Computed values

| compound | functional | remark | energy relative to the free gas (dissociated and chemisorbed) [eV] |
|---|---|---|---|
| one O2 molecule on free-standing monolayer h-BN with a six-atom hole (one ring) whose 6 rim atoms each carry one H | RPBE-D3(0) on r2SCAN+rVV10 geometries | r2SCAN+rVV10 missed its lab check on the few such cases measured; bonds of the sheet break open; the molecule pulls one of the sheet's atoms from its place; one such state, which may not be the lowest | -6.27 |